First-principles data

With r²SCAN+rVV10, we obtain for NaPbNpCl6 (P-31c) a nearest neighbours (Np–Cl) of 2.75 Å, a nearest neighbours (Na–Cl) of 2.83 Å and a nearest neighbours (Pb–Cl) of 2.89 Å. Calculations on C4H4O4Br2 (C2/c) with r²SCAN+rVV10 yield a nearest neighbours (H–O) of 1.01 Å, a nearest neighbours (C–H) of 1.09 Å, a nearest neighbours (C–O) of 1.23 Å and a nearest neighbours (C–Br) of 1.97 Å. With r²SCAN+rVV10, we obtain for Sn2SeS3 (Cm) a nearest neighbours (Sn–S) of 2.57 Å and a nearest neighbours (Sn–Se) of 2.68 Å. Calculations on In1 Sn2 Zr1 (P4/mmm) with DFT-r2SCAN yield a nearest neighbours (Sn–Sn) of 2.97 Å and a nearest neighbours (Zr–In) of 3.09 Å.